Simulation summary

With PET-OMat-S (machine-learned potential), we obtain for a neutral vacancy on the Ta sublattice (15-fold site) in orthorhombic Ta₄Ga₂N (Pbam) (28-atom simulation cell, with respect to the elemental phases) an E_form of 2.41 eV.

With LDA, we obtain for neutral Ru on the Ti site (site 3 of 3) in tetragonal Ti₃Ta₂NbRu₆ (P4mm) (24-atom simulation cell, with respect to the elemental phases) (remark: doubtful: it includes the strain energy of another functional's geometry) an E_form of 2.42 eV.